Compound; System; Method; Remark; Mo Bader charge (ground state) [e]; QTAIM charge of Mo in the presence of the core hole, including the hole's charge [e]
Mo(110), with half a layer of O in threefold hollows (2×1); "surface Mo atom (bonded to O and 10 Mo, and to O of the adsorbate; 1.0 Å below the adsorbate-free surface's top heavy atom) beside intact adsorbed AlMe2(OiPr), coverage 0.89 per nm²"; r²SCAN on r²SCAN+rVV10 geometries; at best metastable, as a reacted form is lower; 0.57; 0.14